Calculated properties

HSE06+D3(BJ) gives BaSrTl4O4 (P2/m) (remark: doubtful: it includes the strain energy of another functional's geometry) a mixing energy relative to SrTl$_2$O$_2$ and BaTl$_2$O$_2$ in the R$\bar{3}$m structure of 5.664 meV atom⁻¹.